{"formula": "orthorhombic Li2SiO3", "sg": "Cmc2_1", "xc": "LDA", "calculated band gap [eV]": 5.17}
{"formula": "trigonal ordered Cd0.5Zn0.5O", "sg": "P3m1", "case": "+1.5% shear strain between [0001] and [1-100]", "xc": "PBE0", "calculated band gap [eV]": 1.96}